Simulation summary

Within r2SCAN, the (11-1) face of Al16LiTe8S16 (#8) (remark: perhaps lowered by a distortion) is found to have a surface energy per unit area of 0.5 J/m². The (011) face of PtGe5As2 (#2) was studied in r2SCAN+rVV10, where its surface energy per unit area equals 1.0 J/m². The (01-12) face of ScAg2S2Cl (#164) was studied in r2SCAN (remark: perhaps lowered by a distortion), where its surface energy per unit area equals 0.3 J/m². The (11-20) surface of LuCuSe2 (P3m1) was studied in r2SCAN, where its surface energy per unit area equals 0.7 J/m². Within r2SCAN, the (112) surface of Zn2SnS4 (I-4) is found to have a surface energy per unit area of 0.6 J/m². Within r2SCAN, the (101) surface of K2Ge2SiO7 (P21) is found to have a surface energy per unit area of 0.7 J/m². Within r2SCAN, the (010) face of RuMg8Cu16Si7Se24S8 (#8) is found to have a surface energy per unit area of 0.6 J/m². The (131) face of ZrAgRbSeS2 (#63) was studied in r2SCAN+rVV10, where its surface energy per unit area equals 0.5 J/m². The (010) face of ZrCuKSe3 (#63) was studied in r2SCAN, where its surface energy per unit area equals 0.3 J/m². The (001) face of Pd3Fr2Se4 (#69) was studied in r2SCAN, where its surface energy per unit area equals 0.1 J/m². The (031) surface of Ni2PtSi6 (Immm) (no spin) was studied in LDA, where its surface energy per unit area equals 1.1 J/m². Within r2SCAN, the (132) face of Hf9ScN12 (#12) is found to have a surface energy per unit area of 1.4 J/m². Within r2SCAN, the (211) face of InTb6Si2 (#71) is found to have a surface energy per unit area of 1.2 J/m². The (10-10) face of Sn2CuNi (#164) (non-spin-polarized) was studied in r2SCAN, where its surface energy per unit area equals 1.1 J/m². The (100) surface of CaTbAlTe4 (Pnma) was studied in r2SCAN+rVV10, where its surface energy per unit area equals 0.5 J/m². Within r2SCAN+D4, the (10-1) face of HfCu2I6 (#14) is found to have a surface energy per unit area of 0.2 J/m².